Q: What does harmonic transition-state theory on optB88-vdW//rev-vdW-DF2 give for the dissociation of adsorbed CH2NHC into adsorbed CHNHC and H on Ru(10-11) (remark: the same calculation in rev-vdW-DF2 missed its lab check on barriers)?
A: The decadic logarithm of the forward rate coefficient in s⁻¹ at 200 °C is 9.1, the decadic logarithm of the forward rate coefficient in s⁻¹ at 300 °C is 9.8, the decadic logarithm of the forward rate coefficient in s⁻¹ at 400 °C is 10.3 and the log10(k_rev/s⁻¹) at 300 °C, per site at unit coverages is 7.2.

Q: What does harmonic transition-state theory on rev-vdW-DF2 give for the reaction Mo(N(CH3)2)4* + O* → Mo(CH3NCH2)(N(CH3)2)3* + OH* on Mo(110) (remark: this method missed its lab check on barriers)?
A: The lg(kf/s⁻¹) at 200 °C, site-normalised, unit coverages is 1.9, the lg(kf/s⁻¹) at 300 °C, site-normalised, unit coverages is 3.9, the lg(kf/s⁻¹) at 400 °C, site-normalised, unit coverages is 5.4 and the log10(k_rev/s⁻¹) at 300 °C, per site at unit coverages is 2.5.